Simulation summary

r²SCAN molecular dynamics predicts that the recoil ejection of Ru from the surface of adsorbate-free Ru(10-10) (Ru launched straight out along the surface normal, E_recoil = 8.884 eV, 10×Ru-Ru bonds, 0.68 Å under the highest atom, A = 0.92 nm², T = 0 K, one run) has a spin moment inside the atomic spheres of the ruthenium at 14.19 fs of 0.80 μB, a spin moment inside the atomic spheres of the ruthenium at 26.07 fs of 1.92 μB, a spin moment inside the atomic spheres of the ruthenium at 40.78 fs of 2.22 μB, a spin moment inside the atomic spheres of the ruthenium at 53.41 fs of 2.50 μB, a spin moment inside the atomic spheres of the ruthenium at 69.92 fs of 2.78 μB and a spin moment inside the atomic spheres of the ruthenium at 89.43 fs of 2.91 μB.